First-principles data

- ZrNb2Al5 (space group #139): DFT (r2SCAN) 400–700 nm absorption cross section per volume of a sphere in water in the small-particle limit 11 μm²/μm³, 700–1350 nm absorption cross section per volume of a sphere in water in the small-particle limit 5.2 μm²/μm³
- Y4PdPt3 (space group #25): DFT (r2SCAN) 400–700 nm absorption cross section per volume of a sphere in water in the small-particle limit 18 μm²/μm³, 700–1350 nm absorption cross section per volume of a sphere in water in the small-particle limit 7.7 μm²/μm³
- LaRh2GaSi (space group #107): DFT (r2SCAN) 400–700 nm absorption cross section per volume of a sphere in water in the small-particle limit 18 μm²/μm³, 700–1350 nm absorption cross section per volume of a sphere in water in the small-particle limit 7.0 μm²/μm³
- Ti3MoC4 (space group R-3m): DFT (r2SCAN) 400–700 nm absorption cross section per volume of a sphere in water in the small-particle limit 9.9 μm²/μm³, 700–1350 nm absorption cross section per volume of a sphere in water in the small-particle limit 6.7 μm²/μm³
- Sc2Pt4Si3 (space group Cmce): DFT (r2SCAN) 400–700 nm absorption cross section per volume of a sphere in water in the small-particle limit 15 μm²/μm³, 700–1350 nm absorption cross section per volume of a sphere in water in the small-particle limit 5.3 μm²/μm³
- Sc2PTe2 (space group #166): r2SCAN+rVV10 400–700 nm absorption cross section per volume of a sphere in water in the small-particle limit 16 μm²/μm³, 700–1350 nm absorption cross section per volume of a sphere in water in the small-particle limit 10 μm²/μm³
- Sc10Si3As3 (space group #189): DFT (r2SCAN) 400–700 nm absorption cross section per volume of a sphere in water in the small-particle limit 15 μm²/μm³, 700–1350 nm absorption cross section per volume of a sphere in water in the small-particle limit 6.2 μm²/μm³
- Zr3TiN4 (space group #221): DFT (r2SCAN) 400–700 nm absorption cross section per volume of a sphere in water in the small-particle limit 58 μm²/μm³, 700–1350 nm absorption cross section per volume of a sphere in water in the small-particle limit 1.3 μm²/μm³
- Mg3AuSn (space group Pmma): DFT (r2SCAN) 400–700 nm absorption cross section per volume of a sphere in water in the small-particle limit 9.5 μm²/μm³, 700–1350 nm absorption cross section per volume of a sphere in water in the small-particle limit 3.5 μm²/μm³
- Cu2Ag3Au4 (space group #12): DFT (r2SCAN) 400–700 nm absorption cross section per volume of a sphere in water in the small-particle limit 34 μm²/μm³, 700–1350 nm absorption cross section per volume of a sphere in water in the small-particle limit 0.93 μm²/μm³
- SrCu6Zn6 (space group #71): DFT (r2SCAN) 400–700 nm absorption cross section per volume of a sphere in water in the small-particle limit 20 μm²/μm³, 700–1350 nm absorption cross section per volume of a sphere in water in the small-particle limit 1.9 μm²/μm³
- Ti3NbNi12 (space group #123): DFT (r2SCAN) 400–700 nm absorption cross section per volume of a sphere in water in the small-particle limit 6.9 μm²/μm³, 700–1350 nm absorption cross section per volume of a sphere in water in the small-particle limit 1.6 μm²/μm³
- Ni2Si (space group P-62m): DFT (r2SCAN) 400–700 nm absorption cross section per volume of a sphere in water in the small-particle limit 19 μm²/μm³, 700–1350 nm absorption cross section per volume of a sphere in water in the small-particle limit 5.3 μm²/μm³
- SrNi3Ge2 (space group C2/m): DFT (r2SCAN) 400–700 nm absorption cross section per volume of a sphere in water in the small-particle limit 26 μm²/μm³, 700–1350 nm absorption cross section per volume of a sphere in water in the small-particle limit 6.0 μm²/μm³
- La2RhPdZn (space group P21/m): DFT (r2SCAN) 400–700 nm absorption cross section per volume of a sphere in water in the small-particle limit 15 μm²/μm³, 700–1350 nm absorption cross section per volume of a sphere in water in the small-particle limit 6.2 μm²/μm³
- AgGaSn (space group Imm2): DFT (r2SCAN) 400–700 nm absorption cross section per volume of a sphere in water in the small-particle limit 12 μm²/μm³, 700–1350 nm absorption cross section per volume of a sphere in water in the small-particle limit 3.0 μm²/μm³
- MgRhZn4 (space group Pmma): DFT (r2SCAN) 400–700 nm absorption cross section per volume of a sphere in water in the small-particle limit 15 μm²/μm³, 700–1350 nm absorption cross section per volume of a sphere in water in the small-particle limit 3.9 μm²/μm³
- La8AuIn2 (space group #12): DFT (r2SCAN) 400–700 nm absorption cross section per volume of a sphere in water in the small-particle limit 15 μm²/μm³, 700–1350 nm absorption cross section per volume of a sphere in water in the small-particle limit 4.0 μm²/μm³
- Fe4Co (space group #87): DFT (r2SCAN) 400–700 nm absorption cross section per volume of a sphere in water in the small-particle limit 15 μm²/μm³, 700–1350 nm absorption cross section per volume of a sphere in water in the small-particle limit 5.8 μm²/μm³
- ScHf3 (space group #44): DFT (r2SCAN) 400–700 nm absorption cross section per volume of a sphere in water in the small-particle limit 12 μm²/μm³, 700–1350 nm absorption cross section per volume of a sphere in water in the small-particle limit 5.6 μm²/μm³
- La2Rh6B (space group Fm-3m): DFT (r2SCAN) 400–700 nm absorption cross section per volume of a sphere in water in the small-particle limit 18 μm²/μm³, 700–1350 nm absorption cross section per volume of a sphere in water in the small-particle limit 5.8 μm²/μm³
- SrNi4Si4 (space group #137): DFT (r2SCAN) 400–700 nm absorption cross section per volume of a sphere in water in the small-particle limit 16 μm²/μm³, 700–1350 nm absorption cross section per volume of a sphere in water in the small-particle limit 5.8 μm²/μm³
- LaMg2Sb2 (space group #164): r2SCAN+rVV10 400–700 nm absorption cross section per volume of a sphere in water in the small-particle limit 8.6 μm²/μm³, 700–1350 nm absorption cross section per volume of a sphere in water in the small-particle limit 9.4 μm²/μm³
- ThNi (space group #62): DFT (r2SCAN) 400–700 nm absorption cross section per volume of a sphere in water in the small-particle limit 14 μm²/μm³, 700–1350 nm absorption cross section per volume of a sphere in water in the small-particle limit 3.6 μm²/μm³